{"formula": "Al4In3Sb7", "sg": "R3m", "xc": "SOGGA11", "E_form [eV atom⁻¹]": -0.1}